Computed values

Li2PbZnO4 [#10]
functional: DFT-HSE06
calculated bandgap energy: 2.6 eV

TaNbMo [#107]
functional: DFT-r2SCAN
ħω_p: 6.85 eV
Fermi-surface rms average of vF: 5.92 ×10⁵ m/s
resistivity–mean free path product (ρλ): 6.86 ×10⁻¹⁶ Ω m²
ħω_p,min: 5.39 eV
plasma frequency along the direction where it is highest: 7.47 eV
resistivity × MFP along the best axis: 5.77 ×10⁻¹⁶ Ω m²

YRuAl [#57]
functional: DFT-r2SCAN
ε2 at 3 eV excluding the intraband (Drude) term: 12
ε2 at 5 eV excluding the intraband (Drude) term: 6.5

C14H8CuN4S2 [#15]
functional: r2SCAN+rVV10
size of the S NMR quadrupolar coupling CQ: 34.8 MHz
highest NQR transition frequency for S: 17.4 MHz

Rb2PbUO6 [Fm-3m]
functional: DFT-r2SCAN
NN U–O separation: 2.08 angstrom
NN Pb–O separation: 2.20 angstrom
NN Rb–O separation: 3.03 angstrom

LaNi2O4 [#15]
functional: r2SCAN+U
VBM offset between the two spin channels: 0.62 eV
opposite-spin conduction band edge above the CBM: 0.31 eV

La5CoIn2 [Pbam]
functional: DFT-r2SCAN
modulus of rigidity: 14.8 GPa
tensile modulus: 39.5 GPa
Poisson's ratio: 0.34
crystallographic density Dx: 6.45 g cm⁻³
modulus of hydrostatic compression: 39.0 GPa
universal anisotropy index A^U: 1.5

LaNi3Zn2 [#191]
functional: DFT-r2SCAN
La 5d partial density of states at the Fermi level per eV per La atom: 0.56
La 4f partial density of states at the Fermi level per eV per La atom: 0.10
Ni 3d partial density of states at the Fermi level per eV per Ni atom: 0.39
Zn 3d partial density of states at the Fermi level per eV per Zn atom: 0.013

HfZrZn2In [#38]
functional: DFT-r2SCAN
ε2 at 0.5 eV excluding the intraband (Drude) term: 30
ε2 at 0.75 eV excluding the intraband (Drude) term: 29
ε2 at 1 eV excluding the intraband (Drude) term: 29
ε2 at 1.25 eV excluding the intraband (Drude) term: 28
ε2 at 1.5 eV excluding the intraband (Drude) term: 25
ε2 at 2 eV excluding the intraband (Drude) term: 21

PrPS4 [#142]
functional: r2SCAN shifted to the HSE06 gap
remark: 4f levels left out
lowest photon energy with direct absorption coefficient α_dir ≥ 1 μm⁻¹: 3.36 eV
calculated energy difference ΔE (absorption onset minus band gap): 0.03 eV
lowest photon energy with direct absorption coefficient α_dir ≥ 10 μm⁻¹: 4.08 eV
direct optical absorption coefficient α at λ = 589 nm: 0.00 per μm
ideal solar cell efficiency for a 0.5 μm thick absorber with direct absorption only: 1.8 %

Ru2AgZn9 [#123]
functional: DFT-r2SCAN
modulus of rigidity: 48.8 GPa
tensile modulus: 130 GPa
Poisson's ratio: 0.34
crystallographic density Dx: 8.96 g cm⁻³
modulus of hydrostatic compression: 132 GPa
universal anisotropy index A^U: 2.0

C13H11ClCuN3 [Cmc21]
functional: r2SCAN+rVV10
bulk modulus B0: 15 GPa

Ta4GeSi [#124]
functional: DFT-r2SCAN
reflectivity at 450 nm: 51 %
reflectivity at 550 nm: 51 %
reflectivity at 633 nm: 50 %
reflectivity at 650 nm: 50 %

Y3ONS2 [#12]
functional: DFT-r2SCAN
size of the N NMR quadrupolar coupling CQ: 0.857 MHz
highest NQR transition frequency for N: 0.713 MHz

C18H18O2 [#2]
functional: r2SCAN+rVV10
hole effective mass at 24 degrees from the direction perpendicular to the bc plane: 3.8 m_0
effective hole mass along a direction tilted 20° from the c axis: 5.8 m_0

Ba4As2IBr [#10]
functional: r2SCAN+rVV10
Bader volume averaged over Ba sites: 30.5 Å3
Bader volume averaged over As sites: 47.7 Å3
Bader volume averaged over I sites: 54.0 Å3
Bader volume averaged over Br sites: 46.6 Å3

TlNpSn2Cl8 [#2]
functional: r2SCAN+rVV10
electron effective mass: 34.00 m_0

Li3BaReN3 [R-3]
functional: DFT-r2SCAN
mean atoms-in-molecules (AIM) charge on Li: 0.87 e
mean atoms-in-molecules (AIM) charge on Ba: 1.29 e
mean atoms-in-molecules (AIM) charge on Re: 1.20 e
mean atoms-in-molecules (AIM) charge on N: -1.70 e

Sr2AgO2Cl [#166]
functional: DFT-HSE06
calculated minimum vertical gap between the valence and conduction bands: 4.41 eV
calculated band gap including spin-orbit coupling: 4.17 eV

RbP5 [#26]
functional: r2SCAN+rVV10 shifted to the HSE06 gap
refractive index for 589 nm light polarised parallel to the a-axis: 3.12
refractive index nb at 589 nm: 2.70
index of refraction along c at a wavelength of 589 nm: 3.51

Y3Rh3In2Sn [Amm2]
functional: DFT-r2SCAN
Y 4d partial density of states at the Fermi level per eV per Y atom: 0.66
Rh 4d partial density of states at the Fermi level per eV per Rh atom: 0.42
In 5s partial density of states at the Fermi level per eV per In atom: 0.028
In 5p partial density of states at the Fermi level per eV per In atom: 0.56
Sn 5s partial density of states at the Fermi level per eV per Sn atom: 0.029
Sn 5p partial density of states at the Fermi level per eV per Sn atom: 0.56

Ce5Si3 [I4/mcm]
functional: DFT-r2SCAN
d ln μ/d ln V of the magnetic moment μ: 1.96
modulus of hydrostatic compression: 55.5 GPa

TaNi5Cu2 [#139]
functional: DFT-r2SCAN
C11: 299 GPa
C12: 167 GPa
C13: 180 GPa
C33: 265 GPa
C44: 120 GPa
C66: 121 GPa

SrSnSe2F [#129]
functional: DFT-r2SCAN
D(EF): 0.14 per eV per atom

TiCrFeAl [#216]
functional: DFT-r2SCAN
density of states effective mass for electrons: 3.9 m_0
effective density of states in the conduction band at 300 K: 1.9e+20 per cm³
energy separation to the next conduction band of the same spin: 0.33 eV
separation between Ec↑ and Ec↓: 0.39 eV
effective hole mass: 0.72 m_0
mh* (DOS): 0.92 m_0

Y3Pt7Ga4 [C2/m]
functional: DFT-r2SCAN
NN Pt–Ga separation: 2.46 angstrom
NN Y–Ga separation: 2.97 angstrom
NN Y–Pt separation: 2.99 angstrom

La2Co2In2C [#12]
functional: DFT-r2SCAN
number of electrons in occupied 5s states per In atom: 1.2
occupied In 5s band centre relative to EF: -5.57 eV
number of electrons in occupied 5p states per In atom: 2.2
occupied In 5p band centre relative to EF: -2.02 eV
number of electrons in occupied 2p states per C atom: 3.1
occupied C 2p band centre relative to EF: -3.80 eV

PdAgAu2 [#123]
functional: DFT-r2SCAN
unscreened Drude plasma energy: 6.95 eV
smallest eigenvalue of the unscreened plasma frequency tensor: 6.48 eV
plasmonic FOM (−Re ε/Im ε) at 633 nm: 0.68
total solar absorptance of an opaque surface: 31 %
luminous transmittance T_lum for a 10 nm thin film: 32 %
width of the hyperbolic frequency range: 0.00 eV

PoBr [C2/m]
functional: DFT-HSE06
calculated minimum vertical gap between the valence and conduction bands: 1.14 eV
calculated band gap including spin-orbit coupling: 0.67 eV
calculated minimum direct band gap with spin-orbit coupling: 0.67 eV

C6H13ClN2 [Cmc21]
functional: r2SCAN+rVV10
electric field gradient Vzz at Cl: 3.54 ×10²¹ V/m²
Cl-site field-gradient asymmetry parameter: 0.01
size of the Cl NMR quadrupolar coupling CQ: 7.00 MHz
highest NQR transition frequency for Cl: 3.50 MHz

SnMo6S8 [#148]
functional: DFT-r2SCAN
Sn 5s partial density of states at the Fermi level per eV per Sn atom: 0.081
Sn 5p partial density of states at the Fermi level per eV per Sn atom: 0.18
Mo 4d partial density of states at the Fermi level per eV per Mo atom: 1.15
S 3p partial density of states at the Fermi level per eV per S atom: 0.35

NaTlMnBr6 [P312]
functional: DFT-HSE06
calculated bandgap energy: 1.1 eV